DFT results

At the LDA level, SrAt<sub>2</sub> (strontium astatide) (P-3m1) (on the lattice of CaAt2) shows a calculated E<sub>g</sub> of 2.80 eV.

When unstrained ZnSnSb2 (chalcopyrite, I-42d) is measured, the band gap is 0.4 eV (298 K). According to HSEsol+SOC, ZnSnSb2 (I-42d) (-3% biaxial strain in the (110) plane) has a calculated E<sub>g</sub> of 0.20 eV.